{"compound": "Ti2OSe2", "space_group": "I4/mmm", "method": "r²SCAN+rVV10", "net magnetic moment μ [μB/atom]": 0.00}
{"compound": "hexagonal TiMnSi", "space_group": "P6̄2m", "method": "r2SCAN meta-GGA", "bulk modulus B_0 [GPa]": 124}
{"compound": "orthorhombic MnIrSi", "space_group": "Pnma", "method": "r²SCAN+DMFT at 600 K with a fixed double counting", "share of the density of states projected onto magnetic ions at the poorer gap edge in dynamical mean-field theory (0 if there is no gap or a wide band sets it) [%]": 0.00, "DMFT lasting moment m averaged over the Mn sites [μB]": 3.27}
{"compound": "tetragonal Co₄Pt", "space_group": "I4/m", "system": "(1 2 1)-oriented surface", "method": "r2SCAN meta-GGA", "surface energy σ [J/m²]": 2.00}